Simulation summary

- SrPd2As2 (I4/mmm), neutral As-on-Pd antisite, 25-atom cell, from the pure elements: r2SCAN meta-GGA (remark: doubtful: it includes the strain energy of another functional's geometry) ΔE_f 1.96 eV
- monoclinic lithium gallium aluminum oxide (Li2GaAlO4) (C2/m), (010) surface, 5.8 Å film: HSE06@PBE calculated direct gap E_g,dir 4.779 eV
- trigonal Pb3S2Se (11-20) surface (P-3m1), 4.3 Å film: GGA-PBEsol ionization potential 4.83 eV
- Al8Te4SeS3, neutral Se_Te center (site 1 of 2) in a sheet, 32-atom cell: GGA-PBEsol (remark: doubtful) ionization potential 5.09 eV
- orthorhombic TaWGe2Si2 (010) surface (Amm2), 4.6 Å film: GGA-PBE density of states N(E) averaged over approximately E_F ± 0.2 eV 0.773 states/eV per atom
- Sc2In2AlGa3O12 (R3): SevenNet-0 (machine-learned potential) Hill shear modulus 66.63 GPa, Young's modulus (Voigt–Reuss–Hill average) 176.0 GPa, elastic stiffness constant C11 294.7 GPa, elastic stiffness constant C12 148.9 GPa, elastic stiffness constant C13 98.61 GPa, elastic stiffness constant C33 220.8 GPa
- fcc Co (111) surface, 6.1 Å film: EAM (force field) γ_surf 1.95 J/m² [measured: Co (Fm-3m): mean surface energy 2.282 J/m² (high temperature, near melting point)]
- tetragonal lutetium ruthenium silicide (LuRu2Si2) (I4/mmm), (100) surface, 8.3 Å film: GGA-PBE mean nearest-neighbour distance 2.498 Å, geometric slab thickness excluding atomic radii 6.294 Å, shortest interatomic distance 2.346 Å